Task: estimate the DFT-HSE06 result for a 2D sheet of As2S3 (arsenic trisulfide).
Answer: theoretical band gap 2.85 eV

Task: estimate the DFT-PBEsol result for monoclinic TaZr3Si3Ge (space group Pm).
Answer: mean atomic volume 16.9 A^3/atom